First-principles data

Crystal, Case, Theory, Nuclear quadrupole coupling constant (NQCC) of gallium-69 [MHz], Atomic spin population (Voronoi partitioning) [electrons]
wurtzite GaN, "Li_Ga-As_N associate, charge -1, spin 1/2, about C3v symmetry, nucleus: Ga with 3 N at 1.93 to 1.95 Å and 1 As at 2.30 Å, 2.3 Å from the atom with the most spin, mean of 3 alike", r2SCAN on HSE06 geometries, -7.15, 0.023
monoclinic Ga2O3, "Zn_Ga-Cl_O associate, charge +1, spin 1/2, on the Ga site with 4 O at a mean 1.84 Å and the O site with 3 Ga at a mean 1.91 Å, about C1 symmetry, nucleus: Ga with 6 O at 1.92 to 2.08 Å, 2.01 Å from the atom with the most spin", r2SCAN on HSE06 geometries, 10.2, -0.005